Relaxed structures from a DFT study of interstitial H in amorphous In-W oxide (In:W = 14:1)

They can include metastable forms and reference structures, such as a clean host or a free molecule. Learned potentials proposed many of the starting structures, and made any amorphous part.

A periodic cell (HIn56O96W4, charge -1), relaxed in r2SCAN:
157
Lattice="12.7187 0 0 0 12.7187 0 0 0 12.7187" pbc="T T T"
In 5.177 1.399 0.087
In 12.496 11.511 0.198
In 12.173 8.208 0.344
O 9.242 11.971 0.304
In 7.481 6.922 0.517
O 6.452 12.301 0.638
O 5.651 7.944 0.69
In 9.391 9.786 0.658
In 3.402 11.099 0.703
In 2.311 6.999 0.752
In 7.677 3.458 1.015
O 3.471 0.474 1.133
O 9.672 1.874 1.145
In 4.492 4.627 1.075
O 0.077 3.2 1.163
O 2.868 9.113 1.185
O 10.322 7.985 1.258
O 11.759 0.386 1.38
In 1.893 2.132 1.365
O 6.419 5.26 1.488
O 5.63 2.724 1.624
H 1.211 9.662 1.595
O 0.255 9.918 1.611
O 0.507 6.822 1.84
W 9.858 0.182 1.862
O 10.598 5.085 2.036
O 7.683 10.115 2.036
O 2.934 3.732 2.091
O 3.71 6.363 2.131
O 5.015 10.511 2.25
O 10.401 10.995 2.155
W 6.532 11.563 2.297
In 4.444 8.342 2.409
O 7.998 7.315 2.535
O 8.159 0.09 2.67
In 12.509 4.593 2.814
O 1.483 1.14 3.096
O 7.875 3.205 3.084
In 10.034 6.89 3.121
O 5.562 0.163 3.202
In 3.343 0.16 3.511
In 6.711 5.821 3.499
O 10.368 0.53 3.649
In 5.965 2.359 3.664
In 11.297 10.221 3.846
In 12.385 1.124 3.987
O 11.562 3.072 3.998
In 0.961 7.211 4.04
O 5.747 7.74 3.993
In 7.627 8.932 4.005
O 1.366 5.108 4.141
O 2.842 8.502 4.102
O 3.866 2.128 4.237
In 9.56 3.636 4.212
In 3.212 4.174 4.189
O 9.829 8.727 4.241
O 11.675 6.227 4.296
In 1.734 10.565 4.294
O 7.199 11.077 4.284
O 8.623 5.579 4.426
O 5.457 4.428 4.506
O 0.199 9.089 4.525
O 12.609 11.788 4.468
In 8.829 12.56 4.955
O 6.114 1.488 5.547
O 9.016 2 5.6
In 4.209 8.098 5.624
O 10.189 11.058 5.556
O 3.874 12.327 5.562
O 3.591 5.859 5.84
In 5.889 11.768 5.899
O 7.944 8.068 5.975
O 5.49 9.738 6.074
O 12.483 1.262 6.171
O 10.193 4.345 6.279
In 4.107 1.659 6.377
O 2.726 3.367 6.357
In 11.739 5.739 6.402
O 0.773 6.949 6.358
In 8.583 6.024 6.492
In 9.796 9.139 6.539
O 1.357 10.838 6.503
In 12.05 11.773 6.695
O 7.671 12.553 6.655
In 10.734 2.328 6.809
In 5.279 4.947 6.753
In 7.355 2.291 6.997
In 1.963 5.281 7.033
O 7.3 4.54 7.138
O 10.256 7.081 7.195
O 5.348 7.218 7.177
In 0.89 8.869 7.259
In 1.25 2.167 7.358
O 0.225 4.051 7.357
O 3.037 8.89 7.402
In 6.684 8.852 7.545
O 11.638 9.73 7.463
In 3.133 11.39 7.455
O 10.482 0.286 7.642
O 5.3 2.882 7.705
O 2.71 0.798 7.804
O 8.392 10.058 7.948
O 5.132 11.868 7.946
In 8.584 12.244 8.437
O 7.714 6.978 8.561
In 3.939 7.439 8.736
O 10.639 2.749 8.837
O 7.923 1.615 8.889
O 12.026 5.887 8.924
O 2.271 6.24 8.851
O 5.315 5.536 9.018
O 12.683 11.829 9.054
O 0.494 1.894 9.336
In 10.239 6.754 9.417
In 12.25 3.86 9.537
O 0.694 8.862 9.466
O 3.264 3.455 9.589
O 6.199 9.342 9.623
O 2.876 11.317 9.598
In 11.226 0.604 9.662
W 7.006 5.695 9.674
In 11.572 10.08 9.713
In 5.334 2.597 9.778
O 8.948 5.17 9.76
O 10.039 8.673 9.848
O 9.929 11.474 9.934
In 5.17 11.597 9.979
O 6.957 3.859 10.146
In 8.316 9.784 10.134
In 1.498 0.136 10.176
In 8.993 3.06 10.165
In 0.719 6.782 10.235
O 7.313 11.754 10.261
O 3.757 8.163 10.625
O 4.908 0.848 10.767
O 1.069 4.651 10.811
In 2.283 9.628 10.803
O 9.838 1.378 11.111
O 6.658 6.624 11.142
W 2.676 3.81 11.223
O 11.035 3.742 11.395
O 12.472 0.472 11.518
O 11.537 6.751 11.524
In 5.569 8.774 11.569
In 8.107 0.311 11.659
O 4.573 10.626 11.764
O 2.04 2.261 11.907
O 4.49 3.379 11.917
O 1.276 7.955 11.918
O 11.39 9.986 12.014
O 1.707 11.29 12.04
O 7.97 8.933 12.066
O 7.215 2.084 12.182
O 3.048 5.362 12.25
In 11.509 2.073 12.613
O 8.57 5.132 12.71
In 10.618 5.333 12.699

A periodic cell (HIn56O96W4, charge -1), relaxed in HSE06:
157
Lattice="12.7187 0 0 0 12.7187 0 0 0 12.7187" pbc="T T T"
O 8.569 5.155 0.039
In 5.181 1.427 0.094
In 12.503 11.497 0.177
O 9.237 11.963 0.323
In 12.181 8.22 0.359
In 7.469 6.94 0.525
In 2.316 7.053 0.739
O 5.663 7.983 0.665
In 9.38 9.789 0.688
In 3.423 11.122 0.664
O 6.459 12.316 0.668
In 7.646 3.488 1.02
O 3.485 0.476 1.129
O 9.708 1.833 1.148
In 4.476 4.648 1.09
O 0.088 3.167 1.204
O 2.9 9.155 1.167
O 10.352 8.045 1.307
O 11.764 0.348 1.363
In 1.914 2.141 1.421
O 6.4 5.28 1.497
H 1.25 9.687 1.545
O 5.613 2.749 1.629
O 0.298 9.938 1.572
O 0.542 6.889 1.839
W 9.878 0.163 1.87
O 10.649 5.127 1.997
O 2.95 3.743 2.124
O 3.721 6.407 2.079
O 7.677 10.124 2.051
O 5.022 10.529 2.247
O 10.421 10.988 2.163
W 6.531 11.569 2.311
In 4.452 8.365 2.4
O 8.005 7.318 2.538
O 8.187 0.055 2.697
In 12.495 4.577 2.823
O 1.48 1.121 3.121
O 7.877 3.177 3.068
In 10.041 6.891 3.104
O 5.579 0.169 3.211
In 3.349 0.132 3.537
In 6.703 5.836 3.497
O 10.38 0.519 3.646
In 5.948 2.376 3.658
In 11.28 10.221 3.865
In 12.387 1.121 4.013
O 11.539 3.061 3.981
In 0.965 7.218 4.013
O 5.748 7.747 3.979
In 7.628 8.926 4.01
O 1.364 5.119 4.106
O 2.853 8.485 4.107
O 3.856 2.118 4.234
In 9.541 3.598 4.218
In 3.194 4.165 4.218
O 11.675 6.227 4.28
O 9.822 8.717 4.257
In 1.723 10.568 4.29
O 7.17 11.051 4.29
O 8.623 5.549 4.394
O 5.437 4.451 4.488
O 0.203 9.096 4.481
O 12.585 11.786 4.514
In 8.81 12.548 4.941
O 6.113 1.551 5.545
O 9.017 1.977 5.601
In 4.208 8.091 5.633
O 10.159 11.05 5.553
O 3.924 12.329 5.58
O 3.588 5.851 5.87
In 5.887 11.706 5.931
O 7.942 8.037 5.977
O 5.51 9.69 6.107
O 12.47 1.284 6.185
O 2.706 3.382 6.343
O 10.199 4.318 6.269
In 4.116 1.681 6.355
In 11.741 5.714 6.358
In 8.587 6.003 6.446
O 0.751 6.941 6.358
In 9.786 9.128 6.531
O 1.359 10.83 6.517
O 7.649 12.532 6.635
In 12.036 11.757 6.695
In 10.708 2.298 6.822
In 5.28 4.952 6.753
In 7.344 2.312 6.984
O 7.296 4.533 7.075
In 1.959 5.3 7.055
O 10.256 7.047 7.157
O 5.334 7.203 7.204
In 0.888 8.861 7.252
In 1.243 2.186 7.351
O 0.236 4.077 7.377
O 3.014 8.842 7.381
O 11.634 9.714 7.437
In 3.109 11.447 7.457
O 10.484 0.26 7.643
In 6.7 8.807 7.569
O 2.72 0.833 7.737
O 5.282 2.903 7.713
O 8.394 10.036 7.937
O 5.111 11.811 7.97
In 8.575 12.231 8.414
O 7.741 6.921 8.566
In 3.908 7.436 8.73
O 7.99 1.615 8.813
O 10.671 2.726 8.84
O 2.249 6.245 8.877
O 5.339 5.52 9.036
O 11.992 5.871 8.977
O 12.649 11.814 9.063
O 0.522 1.884 9.332
In 10.189 6.736 9.339
O 0.679 8.859 9.449
In 12.256 3.847 9.548
O 3.234 3.474 9.629
O 6.277 9.303 9.641
O 2.842 11.356 9.591
In 11.198 0.578 9.667
W 7.015 5.669 9.691
In 11.557 10.054 9.704
In 5.268 2.665 9.786
O 8.954 5.137 9.788
O 10.039 8.637 9.831
O 9.915 11.439 9.905
In 5.179 11.66 9.991
In 8.999 3.025 10.123
O 6.965 3.828 10.13
In 8.341 9.787 10.141
In 1.444 0.116 10.183
In 0.677 6.788 10.254
O 7.321 11.781 10.258
O 3.773 8.24 10.581
O 4.936 0.9 10.769
O 1.054 4.651 10.822
In 2.252 9.641 10.762
O 9.81 1.359 11.089
O 6.682 6.591 11.147
W 2.65 3.834 11.259
O 11.054 3.705 11.414
O 12.451 0.473 11.51
O 11.573 6.753 11.589
In 5.574 8.808 11.554
In 8.099 0.309 11.691
O 4.618 10.673 11.747
O 4.479 3.412 11.93
O 1.291 7.98 11.896
O 2.037 2.308 11.972
O 11.414 9.983 11.989
O 1.714 11.298 12.017
O 8.006 8.938 12.073
O 7.222 2.079 12.232
O 3.016 5.373 12.269
In 11.534 2.061 12.636
In 10.612 5.317 12.668

A periodic cell (In56O96W4), relaxed in r2SCAN:
156
Lattice="12.7187 0 0 0 12.7187 0 0 0 12.7187" pbc="T T T"
In 5.162 1.352 0.073
In 12.493 11.504 0.345
O 9.145 12.024 0.278
In 7.452 6.817 0.511
In 12.218 8.3 0.469
In 9.389 9.806 0.543
In 3.438 11.032 0.638
O 5.701 7.925 0.652
O 6.364 12.311 0.716
In 2.331 7.033 0.787
In 7.684 3.362 1.007
O 9.55 1.911 1.144
In 4.477 4.568 1.129
O 3.034 9.058 1.111
O 3.489 0.384 1.185
O 0.063 3.194 1.15
O 10.255 7.96 1.171
In 1.844 2.125 1.33
O 11.645 0.415 1.468
O 6.41 5.179 1.495
O 5.637 2.612 1.675
O 12.71 9.984 1.8
W 9.743 0.183 1.867
O 0.524 6.841 1.881
O 10.616 5.086 1.987
O 7.587 10.084 1.958
O 2.961 3.623 2.163
O 3.721 6.33 2.167
O 10.138 11.026 2.195
O 4.931 10.562 2.315
W 6.514 11.517 2.322
In 4.525 8.31 2.382
O 7.987 7.25 2.513
O 8.058 0.146 2.711
In 12.502 4.585 2.803
O 1.48 0.959 2.97
O 7.846 3.255 3.123
In 10.048 6.862 3.073
O 5.577 0.087 3.448
In 3.433 0.361 3.42
In 6.751 5.745 3.507
In 11.422 10.156 3.611
O 10.313 0.53 3.665
In 6.003 2.337 3.73
In 12.367 1.042 3.904
O 11.576 3.019 3.942
In 7.685 8.875 3.938
O 5.759 7.716 3.998
O 1.366 5.09 4.125
In 0.948 7.185 4.057
O 2.808 8.552 4.101
O 9.882 8.713 4.146
In 9.577 3.593 4.218
In 3.228 4.227 4.247
O 7.245 10.976 4.25
O 11.674 6.173 4.281
O 3.865 2.154 4.371
O 8.674 5.563 4.42
O 0.014 11.711 4.364
O 5.464 4.41 4.551
In 1.701 10.406 4.555
O 0.13 8.993 4.695
O 3.405 11.636 4.935
In 8.851 12.469 4.954
O 10.295 11.013 5.459
O 6.038 1.453 5.649
O 8.957 1.977 5.613
In 4.206 8.119 5.602
In 5.8 11.792 5.705
O 3.587 5.893 5.857
O 7.987 8.066 5.916
O 12.417 1.208 6.099
O 5.432 9.793 6.093
O 10.211 4.286 6.277
O 2.74 3.432 6.448
In 11.771 5.667 6.37
O 0.786 6.892 6.396
In 9.859 9.118 6.434
In 4.144 1.79 6.524
In 8.63 6.026 6.473
O 1.2 10.779 6.645
O 7.623 12.444 6.581
In 11.991 11.722 6.662
In 10.691 2.259 6.804
In 5.298 5.029 6.79
In 7.35 2.341 7.023
O 7.317 4.575 7.122
In 1.999 5.3 7.153
O 10.318 7.063 7.151
O 5.348 7.268 7.165
O 2.611 0.687 7.303
In 1.189 2.14 7.275
In 0.795 8.786 7.342
O 0.239 4.037 7.375
O 2.992 8.931 7.385
In 3.054 11.302 7.393
In 6.726 8.884 7.459
O 10.482 0.23 7.64
O 11.57 9.71 7.552
O 4.968 12.091 7.71
O 5.351 2.96 7.806
O 8.449 10.041 7.891
In 8.568 12.241 8.36
O 7.751 7.023 8.493
O 10.712 2.683 8.839
In 3.986 7.539 8.757
O 7.996 1.639 8.866
O 2.317 6.319 8.923
O 5.373 5.601 9.031
O 12.083 5.88 8.952
O 12.645 11.81 9.207
O 0.6 1.849 9.318
In 10.314 6.808 9.363
In 12.294 3.834 9.532
O 0.665 8.855 9.515
O 6.112 9.399 9.499
O 3.324 3.509 9.625
W 7.08 5.758 9.642
O 2.862 11.369 9.561
In 11.208 0.584 9.698
O 9.017 5.22 9.683
In 11.518 10.088 9.793
In 5.108 11.658 9.826
In 5.418 2.67 9.902
O 10.001 8.67 9.94
In 8.268 9.812 10.043
O 9.837 11.515 9.968
In 9.07 3.123 10.146
O 7.225 11.811 10.11
O 7.045 3.924 10.154
In 1.439 0.11 10.342
In 0.726 6.785 10.32
O 4.844 0.868 10.72
O 3.785 8.221 10.656
O 1.083 4.62 10.824
In 2.264 9.635 10.789
O 9.84 1.42 11.121
O 6.778 6.714 11.1
W 2.688 3.806 11.245
O 11.031 3.773 11.376
In 8.112 0.308 11.515
O 12.444 0.498 11.64
O 11.601 6.808 11.562
In 5.623 8.868 11.561
O 4.625 10.713 11.693
O 2.093 2.218 11.909
O 4.519 3.368 11.963
O 1.291 8.001 11.969
O 7.872 9.12 11.981
O 11.363 10.038 12.047
O 7.144 2.034 12.117
O 1.691 11.287 12.063
O 3.028 5.326 12.309
In 11.416 2.102 12.654
O 8.563 5.066 12.69
In 10.604 5.406 12.66
